PET-OMAD-S+D3(BJ) (machine-learned potential) gives BaSr2Sn3O9 [No. 123] (biaxially strained by -0.8% in the (001) plane) a volume of 13.2 Å³ per atom. GGA-PBEsol gives ordered Ga0.5Al0.5As [No. 156] (P3m1 ordering, 17% unlike pairs) a lattice constant a of 3.999 Å, a lattice constant c of 19.76 Å, a density of 4.489 g/cm³ and a mean distance to the nearest neighbour of 2.453 Å. Measurements on Si3N4 (amorphous) find an electron mass of 0.5 m_e (film, approximate value). PBE+D3(BJ) predicts that β-Si3N4 (biaxially strained by +1.5% in the (11-20) plane) has an electron effective mass of 0.50 electron masses. GGA-PBE gives La2RuAlO6 [I4/m] (-2.4% uniaxial strain along [001]) a calculated band gap of 0.00 eV. PBEsol+SOC gives TlAs [No. 221] a volume of 23.1 Å³ per atom. GGA-PBEsol gives karelianite (V2O3) a magnetic moment of 0.44 μB per atom. PET-OMat-S (machine-learned potential) gives YSc2Al2N5 [No. 166] a volume of 10.9 Å³ per atom. LDA predicts that SnGeS2 [Pmn21] has a formation energy of -0.58 eV per atom. GFN1-xTB (tight binding) predicts that Ga4Al2PAs5 [No. 8] has a lowest optical phonon at the zone centre (negative if imaginary) of 44.84 cm⁻¹. rev-vdW-DF2 predicts that Tl2NCl [No. 31] (lattice fixed to that of In2NCl) has a mean distance to the nearest neighbour of 2.585 Å and a mean distance from the Tl site to its first shell of neighbours of 2.718 Å. WC gives CsKHfF6 [No. 156] a volume of 17.3 Å³ per atom. PET-MAD-S 1.6 (machine-learned potential) gives ordered W0.5Mo0.5O3 [No. 99] (biaxially strained by +1.5% in the (001) plane) (remark: without LO-TO splitting) a highest zone-center phonon of 943 cm⁻¹. SevenNet-0 (machine-learned potential) predicts that Ca2Hg3Sn [No. 166] (remark: without LO-TO splitting) has a highest zone-center phonon of 106 cm⁻¹. B3LYP gives ordered SnS0.6Se1.4 [No. 8] a calculated band gap of 1.55 eV. LDA gives Cu4C2N3F3 [P-62m] (remark: doubtful) a density of states within about 0.4 eV of the Fermi level of 0.503 states/eV per atom. GGA-PBE predicts that high-temperature clinoenstatite (MgSiO3) [C2/c] (+0.5% biaxial strain in the (010) plane) has a longest distance from O to its first shell of neighbours of 1.694 Å and a strain normal to the (010) plane of -0.359 %. MS2 predicts that AgCuCl2 [No. 160] (under 6 GPa) has a volume of 19.0 Å³ per atom. GGA-PBEsol predicts that Bi2O2Se [No. 139] ((001) biaxial strain, ε∥ = +1.6%, ε⊥ = 0) has an energy relative to the unstrained cell of 6.246 meV/atom and a mean in-plane stress, positive in tension of 3.570 GPa. GGA-PBEsol gives GaAl2P2Sb [No. 156] a lowest optical phonon at the zone centre (negative if imaginary) of 53.68 cm⁻¹. r²SCAN predicts that ordered Mg0.125Hg0.875O [No. 156] has a formation energy of -0.53 eV per atom. GW (G0W0@PBE) predicts that Mg3CTe [No. 221] has a calculated band gap of 1.21 eV. PBE+D3 gives SnZnO2 [No. 99] an electron effective mass of 0.45 electron masses. GGA-PBE gives HfSnC2 [No. 156] a formation energy of 0.18 eV per atom. PBE0@PBE predicts that a nanosheet of InS (lattice fixed to that of InSe) has a calculated band gap of 3.30 eV. rev-vdW-DF2 predicts that HfZrSi2O8 [No. 38] (under 6 GPa) has a hole mass (harmonic mean over directions) of 1.301 m_e. r²SCAN predicts that LuTa3O9 [P21/m] (-1.5% biaxial strain in the (100) plane) has a calculated band gap of 4.03 eV. r2SCAN+rVV10 predicts that Ge2HfSnO6 [P4/mmm] (remark: without LO-TO splitting) has a highest zone-center phonon of 832 cm⁻¹. SevenNet-0 (machine-learned potential) gives HfNbO4 [No. 141] a formation energy of -2.88 eV per atom. GGA-PBEsol predicts that YNbO4 [No. 4] has an electron effective mass of 1.50 electron masses. GGA-PBEsol gives RuRhCo2Al4 [No. 25] (uniaxial strain ε = +1% along [001]) a volume of 12.3 Å³ per atom. GGA-PBEsol gives SnGeSi [No. 156] a volume of 25.6 Å³ per atom. GGA-PBEsol gives H4MnO2Br2 [C2/m] (+3% uniaxial strain along [010]) (remark: not the ground state) a largest spin moment on one atom of 4.437 μB, an energy relative to the unstrained cell of 0.713 meV/atom and a uniaxial stress, positive in tension of 0.636 GPa.